PBE0-D3(BJ)/SMD//B3LYP-D4 gives Si–Si bond cleavage in the silicon cluster model SiH2(SiH3)-SiH3 by HF2⁻ in the presence of NH4⁺ in aqueous solution (1 M pre-complexed etchant, +3 explicit H2O, associative route) (remark: this method missed its lab check) a Gibbs free energy of activation ΔG‡ at 25 °C for the greatest climb from the reactants or any previously reached minimum of 104.9 kJ/mol and a log₁₀(k_TST/s⁻¹) per bond (25 °C, [preassociated etchant] = 1 M) of -5.6.
r2SCAN+rVV10 gives antipolar orthorhombic (Pbca) Hf0.5Zr0.5O2 with Al on 6.25% of the cation sites, Si on 3.12% of the cation sites and compensating vacancies on 1.56% of the O sites (stress-free, one quasi-random Zr15Hf14Al2SiO63 cell) an average Bader charge of Al of 2.60 e, an average Bader charge of Hf of 2.73 e, an average Bader charge of Zr of 2.69 e, an average Bader charge of Si of 3.31 e and an average Bader charge of O of -1.38 e.
r2SCAN predicts that wurtzite Al0.75Sc0.25N with Y on 8.33% of the cation sites ((0001) film at 0% biaxial strain, one quasi-random Al32Sc12Y4N48 cell, lowest unconstrained path found for polarization reversal in 48 formula units) (remark: not checked against measurements) has an energy barrier for polarization reversal of 62.4 meV per formula unit.
B2GP-PLYP-D3(BJ)//ωB97X-D3(BJ) gives the gas-phase dissociation PbMe4 → PbMe3 + CH3 (remark: not checked against measurements) an energy required to break the bond at T = 0 K of 2.38 eV.
HSE06 on r2SCAN geometries predicts that diffusion of interstitial silver in hexagonal WC (space group P-6m2) (remark: not checked against measurements; a hybrid on so coarse a k-mesh is unreliable in a metal) has an Em in the (001) plane of 1.95 eV.
rev-vdW-DF2 predicts that an ordered monolayer of the carboxylic acid C7H6O2 (R-COOH → RCOO* + ½ H2, R = phenyl) on clean copper (111) surface (molecular coverage 5.21 nm⁻², 2 per periodic cell) (remark: this kind of calculation missed its lab check) has a z_max(molecules) − z_max(uncoated surface), excluding H atoms of 6.8 Å.
RPBE//rev-vdW-DF2 predicts that the reaction cyclo[CH2CH2CH2CH2CH]* → cyclo[CH2CH2CH2CHCH]* + H* on Si-terminated hexagonal MoSi2(10-11) has a forward barrier Ea,fwd, referenced to the adsorbed reactant of 1.62 eV.
CCSD(T)//ωB97X-D3(BJ) predicts that the gas-phase dissociative ionization e⁻ + AlMe2(OH) → AlMe(OH)⁺ + CH3 + 2 e⁻ (remark: not checked against measurements) has a thermochemical reaction threshold ΔE(0 K) of 10.12 eV.